At the r2SCAN+rVV10 level, layered hexagonal (held flat) ZnO with Be on 8.33% of the cation sites (clamped to the wurtzite phase's (0001) plane at +3% biaxial strain, one quasi-random Zn44Be4O48 cell) shows an effective coordination number of Zn of 3.7, a mean bond length of Zn of 1.957 Å, an effective coordination number of Be of 3.0, a mean bond length of Be of 1.591 Å, an effective coordination number of O of 3.2 and a mean bond length of O of 1.881 Å.